With r2SCAN, we obtain for tetragonal Ga2CuAsTe2 [I-4m2] a ΔHf of -0.36 eV atom⁻¹.

Calculations on orthorhombic PtScMg [Cmcm] (under biaxial strain of -4.5% in the (001) plane, other dimensions fixed) with PBEsol yield a frequency of the lowest Γ-point optical mode (negative values denote imaginary frequencies) of 62.40 cm⁻¹.

Calculations on tetragonal PtLaAsO [P4/nmm] with PBEsol yield a volume of 18.1 A^3/atom.

With HSE06, we obtain for rhombohedral Zr3N2 [R-3m] (under an applied pressure of 1.5 GPa) a frequency of the lowest Γ-point optical mode (negative values denote imaginary frequencies) of 104.6 cm⁻¹.

Calculations on hexagonal LaTeF [P-6m2] with PBEsol yield a CBM effective mass of 0.20 mₑ.

Calculations on cubic TiBaF6 [Fm-3m] with AM05 yield a theoretical minimum direct energy gap of 4.945 eV.

Calculations on orthorhombic TiHfGe2O8 [Cmmm] with r²SCAN0 yield a theoretical minimum direct energy gap of 4.219 eV.

Calculations on Ru2Ir [P-6m2] with optB88-vdW yield a ΔHf of -0.03 eV atom⁻¹.

With HSE06, we obtain for LaNiGe2Si [I4mm] (remark: doubtful: it includes the strain energy of another functional's geometry) a ΔHf of -0.67 eV atom⁻¹.

With HSE06+BSE, we obtain for monoclinic NbCaSbO6 [Cm] a lowest direct exciton binding energy of 0.944 eV, an EX (lowest bright state) of 3.719 eV and a refractive index n at 589 nm with electron-hole interaction of 2.071.

With r²SCAN+SOC, we obtain for orthorhombic Pd2MoTa [Cmmm] (remark: doubtful: it includes the strain energy of another functional's geometry) a ΔHf of -0.14 eV atom⁻¹.

Calculations on rhombohedral Gd6TeO12 [R-3] with r2SCAN yield a net magnetic moment μ of 2.21 μ_B/atom.